Computed values

Task: estimate the r2SCAN result for the Si-terminated fluorite CoSi2(111) / 8.2 Cl atoms per nm² / Si-terminated fluorite CoSi2(111) junction (listed from the bottom up, close-packed rows parallel, the two leads aligned) (remark: an idealized interface; a lead's crystal is distorted beside the interface; a lower structure may exist).
Answer: net Bader charge per area of the Cl -6.3 e/nm²